compound & system & functional & remark & Gibbs energy of activation at 25 °C taken as the largest increase from the reactants or any preceding minimum [kJ/mol] & log10 of the pseudo-first-order Eyring rate constant per bond in s⁻¹ at 25 °C and 1 mol/L etchant \\
\hline
the aqueous cleavage of the Si-C bond of SiF3-CH3 (a cluster model of a low-k organosilicate) by water (helped by NH3) & 3 further explicit waters, etchant at 1 mol/L, associative path & DLPNO-CCSD(T)/CBS//B3LYP-D4 plus ωB97M-V/SMD solvation & this method missed its lab check & 150.6 & -13.6 \\